Simulation summary

Q: What does PET-OMat, quasi-harmonic to first order, on a structure that the potential relaxed and DFT didn't give for Si2Ti2YZr (P4/nmm)?
A: The axial thermal expansivity (1/c)(dc/dT) at 300 K from an ML potential is 11.5 ×10⁻⁶ K⁻¹.